{"compound": "Ca2RhAl3", "space_group": "P63/mmc", "system": "(0001) surface, ending in Rh over Ca and, on the other side, ending in Ca over 3 Al", "method": "DFT (r2SCAN)", "surface energy γ̄ (mean of top and bottom surfaces) [J/m2]": 1.34, "half the trace of the mean surface stress tensor (tensile positive) [N/m]": 1.0}
{"compound": "La4Co3MnO12", "space_group": "P-1", "system": "(100) face, terminated by a half-occupied layer of O, with O and O beneath and, on the other side, terminated by a half-occupied layer of O, with 2 O beneath", "method": "DFT (r2SCAN)", "surface energy γ̄ (mean of top and bottom surfaces) [J/m2]": 1.52, "half the trace of the mean surface stress tensor (tensile positive) [N/m]": 0.8}